Relaxed structures from a DFT study of these cases:
- interstitial H in Au (Fm-3m)
- interstitial H next to a vacancy of Au in Au (Fm-3m)

They can include metastable forms and reference structures, such as a clean host or a free molecule. Learned potentials proposed many of the starting structures, and made any amorphous part.

A periodic cell (216 Au and 1 H atoms), relaxed in r2SCAN:
217
Lattice="0 12.3734 12.3734 12.3734 0 12.3734 12.3734 12.3734 0" pbc="T T T"
Au 0.001 0.001 0.001
Au 6.186 6.186 0.001
Au 8.249 8.249 -0.002
Au 10.311 10.311 -0.002
H 3.093 3.093 3.093
Au 8.25 4.126 4.126
Au 6.209 6.209 4.129
Au 4.126 8.25 4.126
Au 8.254 8.254 4.124
Au 10.307 10.307 4.124
Au 14.434 10.31 4.126
Au 12.351 12.351 4.129
Au 10.31 14.434 4.126
Au 4.189 4.189 4.189
Au 14.371 14.371 4.189
Au 6.186 0.001 6.186
Au 6.209 4.129 6.209
Au 0.001 6.186 6.186
Au 4.129 6.209 6.209
Au 8.257 6.192 6.192
Au 10.312 8.248 6.187
Au 6.192 8.257 6.192
Au 8.248 10.312 6.187
Au 12.369 10.303 6.192
Au 10.303 12.369 6.192
Au 14.432 12.351 6.209
Au 12.351 14.432 6.209
Au 16.5 14.433 6.194
Au 14.433 16.5 6.194
Au 8.249 -0.002 8.249
Au 10.312 6.187 8.248
Au -0.002 8.249 8.249
Au 12.374 8.248 8.248
Au 6.187 10.312 8.248
Au 18.562 10.311 8.249
Au 8.248 12.374 8.248
Au 10.311 18.562 8.249
Au 4.126 4.126 8.25
Au 8.254 4.124 8.254
Au 6.192 6.192 8.257
Au 4.124 8.254 8.254
Au 8.251 8.251 8.251
Au 10.31 10.31 8.251
Au 14.437 10.307 8.254
Au 12.369 12.369 8.257
Au 16.501 12.371 8.254
Au 10.307 14.437 8.254
Au 14.434 14.434 8.25
Au 18.563 14.433 8.254
Au 12.371 16.501 8.254
Au 14.433 18.563 8.254
Au 10.311 -0.002 10.311
Au 10.307 4.124 10.307
Au 14.434 4.126 10.31
Au 8.248 6.187 10.312
Au 12.369 6.192 10.303
Au 6.187 8.248 10.312
Au 18.562 8.249 10.311
Au 10.31 8.251 10.31
Au 14.437 8.254 10.307
Au -0.002 10.311 10.311
Au 4.124 10.307 10.307
Au 8.251 10.31 10.31
Au 12.374 10.312 10.312
Au 16.5 10.312 10.312
Au 20.623 10.311 10.311
Au 6.192 12.369 10.303
Au 10.312 12.374 10.312
Au 14.437 12.374 10.313
Au 18.561 12.373 10.313
Au 4.126 14.434 10.31
Au 8.254 14.437 10.307
Au 12.374 14.437 10.313
Au 16.498 14.436 10.311
Au 20.622 14.433 10.312
Au 10.312 16.5 10.312
Au 14.436 16.498 10.311
Au 18.56 16.497 10.313
Au 8.249 18.562 10.311
Au 12.373 18.561 10.313
Au 16.497 18.56 10.313
Au 10.311 20.623 10.311
Au 14.433 20.622 10.312
Au 12.351 4.129 12.351
Au 10.303 6.192 12.369
Au 14.432 6.209 12.351
Au 8.248 8.248 12.374
Au 12.369 8.257 12.369
Au 16.501 8.254 12.371
Au 6.192 10.303 12.369
Au 10.312 10.312 12.374
Au 14.437 10.313 12.374
Au 18.561 10.313 12.373
Au 4.129 12.351 12.351
Au 8.257 12.369 12.369
Au 12.374 12.374 12.374
Au 16.498 12.374 12.374
Au 20.621 12.373 12.373
Au 6.209 14.432 12.351
Au 10.313 14.437 12.374
Au 14.436 14.436 12.374
Au 18.559 14.436 12.374
Au 22.68 14.433 12.371
Au 8.254 16.501 12.371
Au 12.374 16.498 12.374
Au 16.497 16.497 12.374
Au 20.621 16.497 12.374
Au 10.313 18.561 12.373
Au 14.436 18.559 12.374
Au 18.559 18.559 12.374
Au 12.373 20.621 12.373
Au 16.497 20.621 12.374
Au 14.433 22.68 12.371
Au 10.31 4.126 14.434
Au 14.371 4.189 14.371
Au 12.351 6.209 14.432
Au 16.5 6.194 14.433
Au 10.307 8.254 14.437
Au 14.434 8.25 14.434
Au 18.563 8.254 14.433
Au 4.126 10.31 14.434
Au 8.254 10.307 14.437
Au 12.374 10.313 14.437
Au 16.498 10.311 14.436
Au 20.622 10.312 14.433
Au 6.209 12.351 14.432
Au 10.313 12.374 14.437
Au 14.436 12.374 14.436
Au 18.559 12.374 14.436
Au 22.68 12.371 14.433
Au 4.189 14.371 14.371
Au 8.25 14.434 14.434
Au 12.374 14.436 14.436
Au 16.497 14.436 14.436
Au 20.622 14.436 14.436
Au 24.739 14.433 14.433
Au 6.194 16.5 14.433
Au 10.311 16.498 14.436
Au 14.436 16.497 14.436
Au 18.56 16.497 14.436
Au 8.254 18.563 14.433
Au 12.374 18.559 14.436
Au 16.497 18.56 14.436
Au 20.621 18.56 14.437
Au 10.312 20.622 14.433
Au 14.436 20.622 14.436
Au 18.56 20.621 14.437
Au 12.371 22.68 14.433
Au 14.433 24.739 14.433
Au 14.433 6.194 16.5
Au 12.371 8.254 16.501
Au 10.312 10.312 16.5
Au 14.436 10.311 16.498
Au 18.56 10.313 16.497
Au 8.254 12.371 16.501
Au 12.374 12.374 16.498
Au 16.497 12.374 16.497
Au 20.621 12.374 16.497
Au 6.194 14.433 16.5
Au 10.311 14.436 16.498
Au 14.436 14.436 16.497
Au 18.56 14.436 16.497
Au 12.374 16.497 16.497
Au 16.497 16.497 16.497
Au 20.622 16.498 16.498
Au 24.739 16.5 16.5
Au 10.313 18.56 16.497
Au 14.436 18.56 16.497
Au 18.559 18.559 16.498
Au 22.68 18.563 16.501
Au 12.374 20.621 16.497
Au 16.498 20.622 16.498
Au 20.622 20.622 16.5
Au 18.563 22.68 16.501
Au 16.5 24.739 16.5
Au 10.311 8.249 18.562
Au 14.433 8.254 18.563
Au 8.249 10.311 18.562
Au 12.373 10.313 18.561
Au 16.497 10.313 18.56
Au 10.313 12.373 18.561
Au 14.436 12.374 18.559
Au 18.559 12.374 18.559
Au 8.254 14.433 18.563
Au 12.374 14.436 18.559
Au 16.497 14.436 18.56
Au 20.621 14.437 18.56
Au 10.313 16.497 18.56
Au 14.436 16.497 18.56
Au 18.559 16.498 18.559
Au 22.68 16.501 18.563
Au 12.374 18.559 18.559
Au 16.498 18.559 18.559
Au 20.621 18.561 18.561
Au 14.437 20.621 18.56
Au 18.561 20.621 18.561
Au 16.501 22.68 18.563
Au 10.311 10.311 20.623
Au 14.433 10.312 20.622
Au 12.373 12.373 20.621
Au 16.497 12.374 20.621
Au 10.312 14.433 20.622
Au 14.436 14.436 20.622
Au 18.56 14.437 20.621
Au 12.374 16.497 20.621
Au 16.498 16.498 20.622
Au 20.622 16.5 20.622
Au 14.437 18.56 20.621
Au 18.561 18.561 20.621
Au 16.5 20.622 20.622
Au 20.623 20.623 20.623
Au 14.433 12.371 22.68
Au 12.371 14.433 22.68
Au 18.563 16.501 22.68
Au 16.501 18.563 22.68
Au 14.433 14.433 24.739
Au 16.5 16.5 24.739

A periodic cell (215 Au and 1 H atoms), relaxed in r2SCAN:
216
Lattice="0 12.3734 12.3734 12.3734 0 12.3734 12.3734 12.3734 0" pbc="T T T"
Au 4.124 4.124 -0.001
Au 6.185 6.185 -0.002
Au 8.249 8.249 -0.001
Au 10.357 10.357 0.002
H 0.987 0.987 0.987
Au 4.12 2.059 2.059
Au 2.059 4.12 2.059
Au 6.188 4.126 2.061
Au 4.126 6.188 2.061
Au 8.252 6.19 2.06
Au 6.19 8.252 2.06
Au 10.314 8.26 2.055
Au 8.26 10.314 2.055
Au 4.124 -0.001 4.124
Au 2.059 2.059 4.12
Au 6.188 2.061 4.126
Au -0.001 4.124 4.124
Au 4.12 4.12 4.12
Au 8.249 4.124 4.124
Au 2.061 6.188 4.126
Au 6.186 6.186 4.123
Au 10.311 6.187 4.121
Au 4.124 8.249 4.124
Au 12.372 8.244 4.127
Au 8.251 8.251 4.121
Au 6.187 10.311 4.121
Au 10.315 10.315 4.113
Au 8.244 12.372 4.127
Au 12.366 12.366 4.119
Au 6.185 -0.002 6.185
Au 4.126 2.061 6.188
Au 8.252 2.06 6.19
Au 2.061 4.126 6.188
Au 6.186 4.123 6.186
Au 10.311 4.121 6.187
Au -0.002 6.185 6.185
Au 4.123 6.186 6.186
Au 8.248 6.185 6.185
Au 12.372 6.186 6.186
Au 6.185 8.248 6.185
Au 10.309 8.249 6.184
Au 14.436 8.249 6.186
Au 2.06 8.252 6.19
Au 4.121 10.311 6.187
Au 8.249 10.309 6.184
Au 12.371 10.309 6.186
Au 16.5 10.31 6.188
Au 6.186 12.372 6.186
Au 10.309 12.371 6.186
Au 14.434 12.372 6.181
Au 8.249 14.436 6.186
Au 12.372 14.434 6.181
Au 10.31 16.5 6.188
Au 8.249 -0.001 8.249
Au 4.124 4.124 8.249
Au 12.372 4.127 8.244
Au 6.185 6.185 8.248
Au 10.309 6.184 8.249
Au 14.436 6.186 8.249
Au -0.001 8.249 8.249
Au 8.248 8.248 8.248
Au 12.373 8.248 8.248
Au 6.184 10.309 8.249
Au 10.311 10.311 8.249
Au 14.435 10.311 8.248
Au 4.127 12.372 8.244
Au 8.248 12.373 8.248
Au 12.373 12.373 8.247
Au 16.498 12.373 8.249
Au 6.186 14.436 8.249
Au 10.311 14.435 8.248
Au 14.435 14.435 8.246
Au 12.373 16.498 8.249
Au 6.19 2.06 8.252
Au 10.314 2.055 8.26
Au 8.251 4.121 8.251
Au 2.06 6.19 8.252
Au 4.121 8.251 8.251
Au 16.5 8.25 8.25
Au 2.055 10.314 8.26
Au 18.565 10.313 8.254
Au 8.25 16.5 8.25
Au 10.313 18.565 8.254
Au 8.26 2.055 10.314
Au 6.187 4.121 10.311
Au 10.315 4.113 10.315
Au 4.121 6.187 10.311
Au 8.249 6.184 10.309
Au 12.371 6.186 10.309
Au 16.5 6.188 10.31
Au 6.184 8.249 10.309
Au 10.311 8.249 10.311
Au 14.435 8.248 10.311
Au 2.055 8.26 10.314
Au 18.565 8.254 10.313
Au 4.113 10.315 10.315
Au 8.249 10.311 10.311
Au 12.374 10.311 10.311
Au 16.499 10.312 10.312
Au 20.641 10.32 10.32
Au 6.186 12.371 10.309
Au 10.311 12.374 10.311
Au 14.436 12.374 10.31
Au 18.565 12.373 10.314
Au 8.248 14.435 10.311
Au 12.374 14.436 10.31
Au 16.498 14.434 10.311
Au 6.188 16.5 10.31
Au 10.312 16.499 10.312
Au 14.434 16.498 10.311
Au 8.254 18.565 10.313
Au 12.373 18.565 10.314
Au 10.32 20.641 10.32
Au 10.357 0.002 10.357
Au 0.002 10.357 10.357
Au 8.244 4.127 12.372
Au 12.366 4.119 12.366
Au 6.186 6.186 12.372
Au 10.309 6.186 12.371
Au 14.434 6.181 12.372
Au 4.127 8.244 12.372
Au 8.248 8.248 12.373
Au 12.373 8.247 12.373
Au 16.498 8.249 12.373
Au 6.186 10.309 12.371
Au 10.311 10.311 12.374
Au 14.436 10.31 12.374
Au 18.565 10.314 12.373
Au 4.119 12.366 12.366
Au 8.247 12.373 12.373
Au 12.374 12.374 12.374
Au 16.499 12.373 12.373
Au 20.641 12.372 12.372
Au 6.181 14.434 12.372
Au 10.31 14.436 12.374
Au 14.436 14.436 12.373
Au 18.566 14.433 12.372
Au 22.708 14.401 12.364
Au 8.249 16.498 12.373
Au 12.373 16.499 12.373
Au 16.497 16.497 12.373
Au 10.314 18.565 12.373
Au 14.433 18.566 12.372
Au 12.372 20.641 12.372
Au 14.401 22.708 12.364
Au 8.249 6.186 14.436
Au 12.372 6.181 14.434
Au 6.186 8.249 14.436
Au 10.311 8.248 14.435
Au 14.435 8.246 14.435
Au 8.248 10.311 14.435
Au 12.374 10.31 14.436
Au 16.498 10.311 14.434
Au 6.181 12.372 14.434
Au 10.31 12.374 14.436
Au 14.436 12.373 14.436
Au 18.566 12.372 14.433
Au 22.708 12.364 14.401
Au 8.246 14.435 14.435
Au 12.373 14.436 14.436
Au 16.498 14.434 14.434
Au 20.633 14.43 14.43
Au 24.684 14.43 14.43
Au 10.311 16.498 14.434
Au 14.434 16.498 14.434
Au 18.561 16.495 14.435
Au 22.677 16.496 14.431
Au 12.372 18.566 14.433
Au 16.495 18.561 14.435
Au 14.43 20.633 14.43
Au 12.364 22.708 14.401
Au 16.496 22.677 14.431
Au 14.43 24.684 14.43
Au 10.31 6.188 16.5
Au 12.373 8.249 16.498
Au 8.25 8.25 16.5
Au 6.188 10.31 16.5
Au 10.312 10.312 16.499
Au 14.434 10.311 16.498
Au 8.249 12.373 16.498
Au 12.373 12.373 16.499
Au 16.497 12.373 16.497
Au 10.311 14.434 16.498
Au 14.434 14.434 16.498
Au 18.561 14.435 16.495
Au 22.677 14.431 16.496
Au 12.373 16.497 16.497
Au 16.498 16.498 16.498
Au 20.62 16.499 16.499
Au 14.435 18.561 16.495
Au 18.56 18.56 16.498
Au 16.499 20.62 16.499
Au 14.431 22.677 16.496
Au 10.313 8.254 18.565
Au 8.254 10.313 18.565
Au 12.373 10.314 18.565
Au 10.314 12.373 18.565
Au 14.433 12.372 18.566
Au 12.372 14.433 18.566
Au 16.495 14.435 18.561
Au 14.435 16.495 18.561
Au 18.56 16.498 18.56
Au 16.498 18.56 18.56
Au 20.624 18.563 18.563
Au 18.563 20.624 18.563
Au 10.32 10.32 20.641
Au 12.372 12.372 20.641
Au 14.43 14.43 20.633
Au 16.499 16.499 20.62
Au 18.563 18.563 20.624
Au 20.629 20.629 20.629
Au 14.401 12.364 22.708
Au 12.364 14.401 22.708
Au 16.496 14.431 22.677
Au 14.431 16.496 22.677
Au 14.43 14.43 24.684
